First-principles data

cubic diamond (C), pair made of a substitutional O atom and a substitutional Sn atom (O_{C}–Sn_{C}), charge -1, spin 1/2, about C1 symmetry, nucleus: C with 4 C at 1.52 to 1.55 Å, 2.28 Å from the atom with the most spin; r²SCAN on HSE06 geometries (remark: in a test radical the isotropic part was over 25% off the all-electron value); isotropic ¹³C hyperfine coupling a 57.4 MHz; axial ¹³C hyperfine coupling b (A∥ = a + 2b) 5.12 MHz